compound & space group & theory & B$_0$ [GPa] \\
\hline
InHOSe & P21/m & PBEsol & 44 \\